DFT results

## Se + La system (two neutral atoms in free space), lowest electronic state found, the interaction energy over the bare nuclei's repulsion
scalar-relativistic r²SCAN results
remark: not checked against measurements
screening function (0.3 Å apart): 0.119
screening function (0.35 Å apart): 0.0946
screening function (0.4 Å apart): 0.0741
screening function (0.45 Å apart): 0.0588
screening function (0.5 Å apart): 0.0478
screening function (0.6 Å apart): 0.0329

## SnO2 (P42/mnm) doped on the Sn site at an atomic ratio Zr/(Zr+Sn) of 4.17% (1.1×10²¹ cm⁻³), periodic array of neutral dopants, at the undoped r2SCAN lattice, no spin-orbit coupling
HSE06 on r²SCAN geometries results
remark: this method missed its lab check
calculated change in the band gap on doping (between the host-like band edges): 0.184 eV

## pristine anatase TiO2(101), surface Ti atom (bonded to 5 O, and to Cl of the adsorbate; 0.6 Å below the adsorbate-free surface's top heavy atom) beside the adsorbed product of the step MoO2Cl2 → MoO2Cl* + Cl*, coverage 0.86 per nm²
r²SCAN+rVV10 results
remark: the product may have lower forms
shortest bond length Ti-O: 1.88 Å
longest bond length Ti-O: 2.24 Å
bond length Ti-Cl (to the adsorbate): 2.25 Å

## HfZrO4 [Pc], Au dopant on a Hf site, an ordered alloy, in its lowest form at each charge
DD-r²SCAN results
remark: not checked against measurements
lowest principal value of the elastic dipole (positive if it expands the crystal) (charge -1, Fermi level at the valence band top): -8.7 eV
middle principal value of the elastic dipole (positive if it expands the crystal) (charge -1, Fermi level at the valence band top): 1.3 eV
highest principal value of the elastic dipole (positive if it expands the crystal) (charge -1, Fermi level at the valence band top): 10.3 eV

## amorphous InGaZnO4, O atom (neighbours Ga at 1.89 Å (which has 6 O), In at 2.11 Å (5 O), In at 2.26 Å (4 O); 2.88 Å from the defect) at an O vacancy (charge 0; the missing O was bonded to 2 In and 1 Ga; nearest metals Ga at 1.7 Å, In at 1.9 Å, In at 2.7 Å, In at 3.5 Å and In at 3.6 Å)
r²SCAN ΔSCF results
remark: not checked against measurements; a learned potential made the glass
core-level O 1s binding-energy shift (relative to its element's mean in the defect-free film): -1.21 eV

## Si(001)–SiO2 interface model 2, O atom (bonded to 2 Si at 1.61 to 1.62 Å with an angle of 133°; 2.2 Å from the defect's centre; 5.2 Å into the amorphous SiO2 from the interface) at an O vacancy (charge 0; 3.9 Å into the amorphous SiO2 from the interface) in a stack
HSE06 ΔSCF results
remark: atoms' shifts narrowly missed their lab check; one small model of the interface
core-level O 1s binding-energy shift (relative to the mean line inside the amorphous SiO2 without the defect): -0.26 eV

## amorphous multicomponent oxide with In, Ga and Zn cations in a mole ratio of 1:1:4, Zn atom (bonded to 4 O at 1.93 to 2.25 Å), defect-free, quenched sample 2
LAK on r²SCAN geometries results
remark: such values missed their lab check; a learned potential made the glass
quadrupole coupling C_Q of ⁶⁷Zn: 28.1 MHz

## C2H5* → CH3CH* + H* on Mo(111)
harmonic transition-state theory on rev-vdW-DF2 results
remark: this method missed its lab check on barriers
log10 of the forward rate constant in s⁻¹ (200 °C): 6.6
log10 of the forward rate constant in s⁻¹ (300 °C): 7.7
log10 of the forward rate constant in s⁻¹ (400 °C): 8.5
log10 of the backward rate constant in s⁻¹ (300 °C, per site at unit coverages): 5.9

## N2H4 adsorbate on Rh(111) precovered with acetylacetonate (acac) at an areal density of 1.9 nm⁻², 1.57 nm² cell, acac: acetylacetonate
rev-vdW-DF2 results
shortest bond from adsorbate N to surface Rh: 2.11 Å
longest N-H bond length within the adsorbate: 1.04 Å
N-N bond length within the adsorbate: 1.46 Å

## densified amorphous SiO2, one NH3 molecule, at one cell's bottleneck, in a ring of 6 Si and 6 O atoms, centred 2.05 Å from the nearest atom of the undisturbed glass, closest contact H to O 1.70 Å
PBE0-D3(BJ) on r²SCAN+rVV10 geometries results
remark: not checked against measurements; the glass is a bond-switching model; a lower path may be missing
barrier to permeation (highest point of the easiest path through the glass, relative to the free gas): 1.74 eV
barrier to diffusion (highest point of the easiest path through the glass, relative to the lowest site): 2.40 eV

## Si(111) with a full monolayer of H in on-top sites, band of the Si-H stretch of SiH bonded to three Si (4 modes per cell) at the reacting site before the step Si-H* + MoO2Cl2 → Si-MoO2Cl* + HCl, 1.2 nm² cell
DFT (PBEsol) results
mean length of the stretching bonds: 1.509 Å

## surface decomposition of CH2OH* to CHOH* + H* on the Si termination of Mo5Si3(110)
RPBE//rev-vdW-DF2 results
remark: the barrier may be too low, as DFT didn't follow the whole path
activation barrier from the adsorbed reactant: 0.56 eV

## reaction Cu(acac)2* + O* → Cu(acac)* + CH3C(O)2CHC(CH3)O* on Cu(111), acac: acetylacetonate
harmonic transition-state theory on RPBE//rev-vdW-DF2 results
remark: the saddle is only one stage's, and another may be higher; DFT didn't follow the whole path
log10 of the forward rate constant in s⁻¹ (200 °C, per site at unit coverages): -2.0
log10 of the forward rate constant in s⁻¹ (300 °C, per site at unit coverages): 0.2
log10 of the forward rate constant in s⁻¹ (400 °C, per site at unit coverages): 1.7
log10 of the backward rate constant in s⁻¹ (300 °C, per site at unit coverages): 2.5

## dissociative electron attachment to gas-phase NbO(NH2) forming NH2⁻ and NbO
CCSD(T)//ωB97X-D3(BJ) results
remark: not checked against measurements; some of this molecule's thresholds have a large triples correction
thermochemical threshold energy at 0 K: 2.91 eV

## monoclinic HfO2 [P21/c], interstitial Fe, charge 0, spin 1, about C1 symmetry, nucleus: O with 1 Fe at 2.02 Å and 3 Hf at 2.11 to 2.17 Å, 2.02 Å from the atom with the most spin
HSE06 hybrid DFT results
isotropic ¹⁷O hyperfine coupling a: -11.1 MHz
axial ¹⁷O hyperfine coupling b (A∥ = a + 2b): -3.27 MHz
quadrupole coupling eQVzz/h of ¹⁷O: -1.61 MHz
field-gradient asymmetry η: 0.74
net spin on the atom (in its Voronoi cell): 0.023 electrons
net s spin on the atom (in its PAW sphere): 0.003 electrons

## formation of NHN* and H* from NHNH* on the Mo/N-terminated β-Mo2N(001) slab
rev-vdW-DF2 results
N-H distance in the transition state (breaking bond): 1.53 Å
magnitude of the transition state's imaginary frequency (rigid slab): 1135 cm-1
net Bader charge on the adsorbate in the transition state: -1.11 e
zero-point correction to the forward barrier: -0.18 eV

## a-Si3N4 with 4.3 NH2/nm² and 4.3 NH/nm², reaction Mo(CO)6 → MoC6O6(NH2)* (in which the surface's Si-N bond parts, with what it took from the surface in brackets) at a full inhibitor layer of HCOOH (bound by HCOOH + NH2* → CHO2* + NH3; 4.3 per nm²), 1.16 nm² cell, gas at 10 Pa
transition-state theory on rev-vdW-DF2//r²SCAN+rVV10 results
remark: not checked against measurements; its edge-sharing tetrahedra may be unusually reactive; one patch of a glass that a learned potential made; the slab has a lower form; with estimated vibrations
log10 of the rate constant of the reaction from the adsorbed state in s⁻¹ (250 °C): -2.9

## an O vacancy near the interface of SiO2 on Si0.5Ge0.5(001) strained to Si, 0.9 Å into the Si0.5Ge0.5 from interface 1, total charge +1, reaction: Si-H-Si → Si-Si + H on a nearby anion
HSE06 + transition-state theory with a kT/h prefactor results
remark: one path at one site in one model; not checked against measurements
log10 of the zero-point-corrected forward rate per second (at 125 °C): -9.1
log10 of the zero-point-corrected forward rate per second (at 400 °C): 0.1
log10 of the zero-point-corrected reverse rate per second (at 125 °C): 2.5
log10 of the zero-point-corrected reverse rate per second (at 400 °C): 7.0

## wurtzite GaN with 6.25% Ca on the cation sublattice compensated by V_N on 2.08% of N sites, stress-free, one quasi-random Ga45Ca3N47 cell
HSE06 hybrid DFT results
remark: the same calculation in r2SCAN+rVV10 missed its lab check
optical permittivity perpendicular to c: 5.22
optical permittivity along c: 5.34

## the third transition state in the aqueous cleavage of the Si-N bond of Si(NH2)3-NHSiH3 (a cluster model of silicon nitride) by water (helped by acetic acid), 3 further explicit waters, etchant at 1 mol/L, associative path; at this point: H transfer
B3LYP-D4/C-PCM results
Si-N distance (bond to the leaving group): 1.822 Å
magnitude of the imaginary frequency: 830 cm-1

## adsorbed CH4 on Al/Ir-terminated IrAl(110)
optB88-vdW//rev-vdW-DF2 results
remark: the same calculation in rev-vdW-DF2 missed its lab check on binding energies
harmonic free energy of adsorption at 10 Pa (200 °C): 0.65 eV
harmonic free energy of adsorption at 10 Pa (300 °C): 0.80 eV
harmonic free energy of adsorption at 10 Pa (400 °C): 0.95 eV

## Al3Hf [I4/mmm], Hf on the Al site, the 2b Al site, D022 structure
r2SCAN meta-GGA results
relaxation volume (256-site supercell): 8.1 Å³
distance from the defect atom to the nearest Hf atom: 2.89 Å
Bader charge of the Hf defect atom: 0.52 e

## MoO2Cl2 on GaN(0001) where each top Ga atom carries either OH (three in four) or H2O (one in four), coverage 0.95 per nm², intact
r²SCAN+rVV10 results
remark: the slab has an unscreened polarization field; the surface is metastable, as it has a lower form; a bond of the surface opens
shortest bond from adsorbate Mo to surface O: 1.86 Å
shortest bond from adsorbate O to surface Ga: 1.90 Å
shortest hydrogen bond (O-H···O, from the surface's H to the acceptor): 2.02 Å
largest change in Mo-Cl bond length on adsorption: 0.264 Å
largest change in Mo-O bond length on adsorption: 0.111 Å

## W–O bond cleavage in WO2(OH)-OWO2OH (WO3 cluster model) by acetic acid in aqueous solution, 3 further explicit waters, etchant at 1 mol/L, an alternative to the lowest path found, a path on which the metal first binds the new group
PBE0-D3(BJ)/SMD//B3LYP-D4 results
remark: this method missed its lab check; the metal has fewer neighbors than in many solids, so may react far more easily than its film; the metal may hold too few waters; ωB97M-V's barriers on metals are below measured ones; forms with a further bridge, which can be much lower, were left out
Gibbs energy barrier at 25 °C (largest rise from the reactants or any minimum reached first): 47.1 kJ/mol

## interstitial H in amorphous In-Ga-Zn-O with an In:Ga:Zn atomic ratio of 3:1:1, 168-atom sample no. 1, Fermi level at the conduction band minimum, against ½H2
DD-PBE0 results
remark: a learned potential made the glass; not checked against measurements; includes a lasting rearrangement of the glass
formation energy at the most stable site (charge -1, as a hydroxyl beside two trapped electrons): -0.33 eV

## 4H-SiC [P63mc], Hf on C's site, 4H polytype, hexagonal (h) C site, charge +2, Hf relaxed off the site, like an interstitial beside a vacancy, no free-carrier scattering, averaged over directions
HSE06 (partly with r²SCAN force constants) + T-matrix and Boltzmann transport results
remark: the same calculation in r2SCAN missed its lab check on dopants that give free carriers; the defect's scattering is probably a little low; from a small supercell, whose images affect the defect strongly
lattice thermal conductivity at 300 K (1e17 defects/cm³): 462 W/(m K)
lattice thermal conductivity at 300 K (1e18 defects/cm³): 406 W/(m K)
lattice thermal conductivity at 300 K (1e19 defects/cm³): 256 W/(m K)
lattice thermal conductivity at 300 K (1e20 defects/cm³): 97.3 W/(m K)

## gas-phase reaction Zn(NEt2)2 + H2O → Zn(NEt2)(OH) + HNEt2
r²SCAN-D4//PBE0-D3(BJ) results
remark: not checked against measurements
reaction enthalpy at 298 K: -16.2 kJ/mol

## short-circuited Rh(111)/Pca2_1-HfO2(001)/Rh(111) heterostructure, 8 cation planes thick, fcc Rh strained to fit the film, abrupt single-domain model, polarization counted from cubic fluorite
HSE06 band edges on the r²SCAN+rVV10 line-up results
remark: this method missed its lab check; the electrode is strained by up to 5.8%
electron barrier (interface that the polarization points away from): 2.98 eV
electron barrier (interface that the polarization points toward): 3.38 eV
hole barrier (interface that the polarization points away from): 3.20 eV
hole barrier (interface that the polarization points toward): 2.80 eV

## adsorbed TiNI2 on N/Ti-terminated TiN(100)
rev-vdW-DF2 results
remark: this method missed its lab check
formation energy (against Ti(s), HI(g), NH3(g) and H2(g)): -4.63 eV

## monoclinic ZrO2, native Zr interstitial, charge +3, spin 1/2, about C1 symmetry, nucleus: Zr with 7 O at 2.03 to 2.38 Å and 1 Zr at 2.57 Å, part of the defect and with the most spin
HSE06 hybrid DFT results
remark: hardly checked against measurements for such a metal; much of the isotropic part may be the PAW potential's error; the isotropic part is numerically unsure by about 3 MHz; the orbital term is left out, and may be large; the isotropic part lacks core polarization
principal ⁹¹Zr hyperfine value (smallest in size): 0.15 MHz
principal ⁹¹Zr hyperfine value (middle in size): 51.0 MHz
principal ⁹¹Zr hyperfine value (largest in size): 61.9 MHz

## SiCO glass without hydrogen (carbon content 9 at.%, represented by Si42C10O64), reaction Si-C + NH3 → Si-NH2 + H-C of one molecule with one Si-C bond, mean over 3 typical bonds
r²SCAN+rVV10 results
remark: barely checked against measurements; the glass is a bond-switching model; probably about 0.2 eV too low, to judge by coupled cluster on molecules; includes the molecule's move from another atom, where it may react more easily
activation barrier (from the molecule's lowest state beside the bond): 2.61 eV

## the gas-phase dissociative electron attachment e⁻ + CoF(NH2) → Co(NH2)⁻ + F
B2GP-PLYP-D3(BJ)//ωB97X-D3(BJ) results
remark: not checked against measurements
thermochemical threshold energy at 0 K: 4.60 eV